Computed values

LiCu₃ [#139], -1.5% biaxial strain in the (110) plane, other dimensions held by PBE → electronic density of states near the Fermi level (within about 0.2 eV) 0.304 states/eV per atom, ⟨v_F⟩ 8.926 10⁵ m/s, strain energy E_s 4.112 meV/atom, direction-averaged in-plane stress σ_ip (positive for tension) -3.555 GPa
ZrMoSiGe [#47], at 3 GPa by PBE → electronic density of states near the Fermi level (within about 0.2 eV) 0.564 states/eV per atom, ⟨v_F⟩ 5.376 10⁵ m/s
Ru₃Pt₂ [#164], on the lattice of Ru3Ni2 by PBE → electronic density of states near the Fermi level (within about 0.2 eV) 1.123 states/eV per atom
TaNbWC₃ [#107] by PBE → electronic density of states near the Fermi level (within about 0.2 eV) 0.396 states/eV per atom, ħω_p (directional average) 7.019 eV, intraband plasma frequency ω_p (E ∥ ab) 7.775 eV, bare c-axis plasma frequency ω_p,c 5.185 eV, direction-averaged ρλ 7.237 10⁻¹⁶ Ω m², resistivity–mean free path product in the basal plane 6.195 10⁻¹⁶ Ω m²